Compound  Space group  Theory  Shear modulus [GPa]  Young's modulus [GPa]
B2 LuIr  Pm-3m  r²SCAN  43  119